DFT results

LaAg$_2$Al$_2$ (I4/mmm, no. 139) by rev-vdW-DF2 => volume 21.7 Å³ per atom
ScHfRhZn (P4mm, no. 99) by AM05 => volume 17.1 Å³ per atom